DFT results

At the r²SCAN level, AgKPO₄ in #33 shows an average K Bader charge of 0.88 e, an average Ag Bader charge of 1.01 e, an average P Bader charge of 3.83 e and an average O Bader charge of -1.43 e.
According to r²SCAN, Pd<sub>6</sub>SiSb<sub>2</sub> in #189 has an average Pd Bader charge of -0.29 e, an average Si Bader charge of 0.86 e and an average Sb Bader charge of 0.43 e.
At the r²SCAN level, Rb4IrO5 in I4 shows an average Rb Bader charge of 0.84 e, an average Ir Bader charge of 2.06 e and an average O Bader charge of -1.08 e.
At the r²SCAN level, MgIn8Sn2 in C2/m shows an average Mg Bader charge of 1.50 e, an average In Bader charge of -0.09 e and an average Sn Bader charge of -0.40 e.
According to r²SCAN, Nb2FeAu in P4/mmm has an average Nb Bader charge of 0.80 e, an average Fe Bader charge of -0.65 e and an average Au Bader charge of -0.95 e.
According to r²SCAN, ScNiRhPd in #47 has an average Sc Bader charge of 1.59 e, an average Ni Bader charge of -0.14 e, an average Rh Bader charge of -0.74 e and an average Pd Bader charge of -0.71 e.
At the r²SCAN level, KRaEuWO<sub>6</sub> in #216 shows an average K Bader charge of 0.85 e, an average Ra Bader charge of 1.64 e, an average Eu Bader charge of 2.09 e, an average W Bader charge of 3.15 e and an average O Bader charge of -1.29 e.
At the r²SCAN level, Ho4N2S3 in C2/m shows an average Ho Bader charge of 1.95 e, an average N Bader charge of -1.79 e and an average S Bader charge of -1.40 e.